Simulation summary

1. BiSbSnTe₄, isolated sheet: DFT (PBEsol) ionization potential 5.0 eV
2. W2SSe3, sheet: LAK (remark: doubtful) ionization potential 5.2 eV
3. SnSb2S2Te2, sheet: revPBE (remark: doubtful) ionization potential 4.4 eV
4. In2Ga2SSe3, sheet, +1.5% biaxial strain in its plane: RPBE (remark: doubtful) ionization potential 5.6 eV
5. Cl₂NiO₂Sn, isolated sheet, +1.5% uniaxial strain along a shortest lattice vector, other dimensions held: rSCAN (remark: doubtful) ionization potential 4.9 eV
6. HfPt₂SSe₅, isolated sheet, +2% uniaxial strain along a shortest lattice vector: DFT (r2SCAN) (remark: doubtful) ionization potential 5.9 eV
7. AsHg₃ISe₄, isolated sheet, +0.5% biaxial strain in its plane: DFT-LDA (remark: doubtful) ionization potential 5.8 eV
8. germanium selenide, isolated sheet: WC ionization potential 4.5 eV
9. BiGe₂S₅Sb, isolated sheet, on the lattice of InGe2SbS5: DFT (r2SCAN) (remark: doubtful) ionization potential 5.5 eV
10. Hf3SnS8, sheet: DFT (r2SCAN) ionization potential 6.8 eV
11. germanium monosulfide, isolated sheet, +1.6% uniaxial strain in its plane, at right angles to a shortest lattice vector, other dimensions held: DFT-LDA ionization potential 5.1 eV
12. PtSe₄Sn, isolated sheet: DFT (PBE) ionization potential 5.5 eV
13. ClGe₄H₄N, isolated sheet: DFT (r2SCAN) (remark: doubtful) ionization potential 4.8 eV
14. scandium(III) telluride, isolated sheet, +2% uniaxial strain along a shortest lattice vector: DFT (PBEsol) ionization potential 5.2 eV
15. ZnCl2, sheet: DFT (PBE) ionization potential 7.9 eV
16. GaTe, sheet: r2SCAN+D3(BJ) ionization potential 5.5 eV